First-principles data

hybrid DFT (HSE06) run on Ba2YGaTe5(010) slab (Cmc2_1), terminated by half a plane of Te, with Te beneath, from the bulk band edges finished: E_vac − E_VBM = 5.8 eV
hybrid DFT (HSE06) run on InSb2S4Cl (C2/m), (10-1) surface, ending in SCl over Sb, from the bulk band edges finished: E_vac − E_VBM = 6.3 eV
DFT (r2SCAN) run on YBO3 (Cmcm), (310) surface, ending in 2 B over 2 O, from the bulk band edges finished: E_vac − E_VBM = 6.9 eV
r2SCAN+U run on Ca2CrHfO6 (P21/c), (001) surface, ending in 2 O over CrHf, from the bulk band edges finished: E_vac − E_VBM = 5.6 eV